First-principles data

DFT-HSE06 predicts that an O vacancy holding one H (charge 0; as H on metal; the missing O was bonded to 2 Ga and 1 Zn; nearest metals Zn at 1.9 Å, Ga at 2.0 Å, Ga at 2.5 Å, Ga at 2.7 Å and Ga at 3.2 Å) in amorphous gallium zinc oxide with an atomic Ga:Zn ratio of 2:1 (remark: not checked against measurements; a learned potential made the glass) has an E_q − ½(E_(q−1) + E_(q+1)) (> 0: charge state q never stable) of 1.53 eV.